Relaxed structures from a DFT study of Ta on Ga's site in GaP (F-43m)

They can include metastable forms, forms that only their symmetry keeps from distorting, and reference structures, such as a clean host or a free molecule. Many lattices were held, and may come from another functional. Learned potentials proposed many of the starting structures, and made any amorphous part.

A supercell with the defect (107 Ga, 108 P and 1 Ta atoms, net moment 2 μB), relaxed in HSE06:
216
Lattice="0 0 16.3558 0 16.3559 0 -16.3559 0 0" pbc="T T T"
Ga -10.903 0 0
Ga -5.453 0 0
Ta 0.001 -0.001 0.001
Ga -8.178 2.727 0
Ga -2.748 2.748 0.003
Ga -10.896 5.46 -0.002
Ga -5.46 5.46 0.001
Ga 0 5.453 0
Ga -13.629 8.178 0
Ga -8.178 8.178 0
Ga -2.727 8.178 0
Ga -10.896 10.896 0.001
Ga -5.46 10.896 -0.001
Ga 0 10.903 0
Ga -13.608 13.608 0.002
Ga -8.178 13.629 0
P -14.956 1.4 1.4
P -9.54 1.363 1.363
P -4.093 1.365 1.364
P -12.253 4.103 1.366
P -6.816 4.09 1.364
P -1.365 4.093 1.365
P -14.993 6.816 1.363
P -9.537 6.819 1.364
P -4.09 6.817 1.363
P -12.265 9.539 1.364
P -6.819 9.537 1.364
P -1.363 9.54 1.363
P -14.992 12.263 1.364
P -9.539 12.265 1.364
P -4.103 12.253 1.366
P -12.263 14.992 1.364
P -6.816 14.993 1.363
P -1.4 14.955 1.4
Ga -8.178 0 2.727
Ga -2.747 0.002 2.748
Ga -10.9 2.727 2.727
Ga -5.454 2.727 2.727
Ga -0.002 2.747 2.748
Ga -13.629 5.456 2.727
Ga -8.177 5.453 2.727
Ga -2.727 5.454 2.727
Ga -10.903 8.178 2.727
Ga -5.453 8.177 2.727
Ga 0 8.178 2.727
Ga -13.629 10.902 2.727
Ga -8.178 10.903 2.727
Ga -2.727 10.9 2.727
Ga -16.354 13.607 2.748
Ga -10.902 13.629 2.727
Ga -5.456 13.629 2.727
Ga -13.607 16.354 2.748
P -12.253 1.366 4.103
P -6.817 1.364 4.091
P -1.364 1.364 4.093
P -14.99 4.103 4.102
P -9.54 4.091 4.09
P -4.089 4.089 4.089
P -12.265 6.816 4.09
P -6.815 6.815 4.09
P -1.364 6.816 4.091
P -14.992 9.539 4.09
P -9.541 9.541 4.09
P -4.091 9.54 4.09
P -12.267 12.267 4.089
P -6.816 12.265 4.09
P -1.366 12.253 4.103
P -14.992 14.992 4.093
P -9.539 14.992 4.09
P -4.103 14.99 4.103
Ga -5.46 0.001 5.46
Ga 0 0 5.453
Ga -13.629 2.727 5.456
Ga -8.178 2.727 5.453
Ga -2.727 2.727 5.454
Ga -10.903 5.453 5.453
Ga -5.452 5.452 5.452
Ga -0.001 5.46 5.46
Ga -13.629 8.178 5.453
Ga -8.178 8.178 5.452
Ga -2.727 8.178 5.453
Ga -10.904 10.904 5.452
Ga -5.453 10.903 5.453
Ga 0.002 10.896 5.46
Ga -13.629 13.629 5.454
Ga -8.178 13.629 5.453
Ga -2.727 13.629 5.456
Ga -10.896 16.354 5.46
P -14.993 1.363 6.816
P -9.537 1.364 6.819
P -4.091 1.364 6.817
P -12.265 4.091 6.816
P -6.815 4.09 6.815
P -1.364 4.091 6.816
P -14.991 6.819 6.819
P -9.54 6.815 6.815
P -4.09 6.815 6.815
P -12.266 9.541 6.815
P -6.815 9.54 6.815
P -1.364 9.537 6.819
P -14.992 12.265 6.817
P -9.541 12.266 6.815
P -4.091 12.265 6.816
P -12.265 14.992 6.817
P -6.819 14.991 6.819
P -1.363 14.993 6.816
Ga -13.629 0 8.178
Ga -8.178 0 8.178
Ga -2.727 0 8.178
Ga -10.903 2.727 8.178
Ga -5.453 2.727 8.178
Ga 0 2.727 8.178
Ga -13.629 5.453 8.179
Ga -8.178 5.453 8.178
Ga -2.727 5.453 8.177
Ga -10.903 8.178 8.178
Ga -5.452 8.178 8.178
Ga 0 8.178 8.178
Ga -13.629 10.903 8.177
Ga -8.178 10.903 8.178
Ga -2.727 10.903 8.178
Ga -10.903 13.629 8.177
Ga -5.453 13.629 8.179
Ga 0 13.629 8.178
P -12.265 1.364 9.539
P -6.819 1.364 9.537
P -1.363 1.363 9.54
P -14.992 4.09 9.539
P -9.541 4.09 9.541
P -4.091 4.091 9.54
P -12.266 6.815 9.541
P -6.815 6.815 9.54
P -1.364 6.819 9.537
P -14.991 9.537 9.537
P -9.54 9.54 9.54
P -4.09 9.541 9.541
P -12.265 12.265 9.54
P -6.815 12.266 9.541
P -1.364 12.265 9.539
P -14.993 14.993 9.54
P -9.537 14.991 9.537
P -4.09 14.992 9.539
Ga -10.896 0.001 10.896
Ga -5.46 -0.001 10.896
Ga 0 0 10.903
Ga -13.629 2.727 10.902
Ga -8.178 2.727 10.903
Ga -2.727 2.727 10.9
Ga -10.904 5.452 10.904
Ga -5.452 5.453 10.903
Ga 0.001 5.46 10.896
Ga -13.629 8.177 10.903
Ga -8.178 8.178 10.903
Ga -2.727 8.178 10.903
Ga -10.903 10.903 10.903
Ga -5.452 10.904 10.904
Ga -0.001 10.896 10.896
Ga -13.629 13.629 10.9
Ga -8.177 13.629 10.903
Ga -2.727 13.629 10.902
P -14.992 1.365 12.263
P -9.539 1.364 12.265
P -4.102 1.366 12.253
P -12.267 4.089 12.267
P -6.816 4.091 12.265
P -1.366 4.102 12.253
P -14.992 6.817 12.265
P -9.541 6.815 12.266
P -4.091 6.816 12.265
P -12.265 9.54 12.265
P -6.815 9.541 12.266
P -1.364 9.539 12.265
P -14.99 12.253 12.253
P -9.54 12.265 12.265
P -4.089 12.267 12.267
P -12.253 14.99 12.253
P -6.816 14.992 12.265
P -1.365 14.992 12.263
Ga -13.608 0.003 13.609
Ga -8.178 0 13.629
Ga -16.353 2.748 13.608
Ga -10.902 2.727 13.629
Ga -5.456 2.727 13.629
Ga -13.629 5.454 13.629
Ga -8.178 5.453 13.629
Ga -2.727 5.456 13.629
Ga -10.903 8.178 13.629
Ga -5.453 8.178 13.629
Ga 0 8.178 13.629
Ga -13.629 10.9 13.629
Ga -8.178 10.903 13.629
Ga -2.727 10.902 13.629
Ga -10.9 13.629 13.629
Ga -5.454 13.629 13.629
Ga -0.003 13.608 13.609
Ga -2.748 16.354 13.608
P -12.263 1.364 14.992
P -6.816 1.363 14.993
P -1.4 1.4 14.956
P -14.992 4.093 14.991
P -9.539 4.09 14.992
P -4.102 4.102 14.99
P -12.265 6.816 14.992
P -6.818 6.819 14.991
P -1.363 6.816 14.993
P -14.993 9.54 14.993
P -9.537 9.537 14.991
P -4.09 9.539 14.992
P -12.253 12.253 14.99
P -6.817 12.265 14.992
P -1.364 12.263 14.992
P -14.956 14.956 14.956
P -9.54 14.993 14.993
P -4.093 14.992 14.992
Ga -13.608 2.747 16.353
Ga -2.747 13.608 16.354
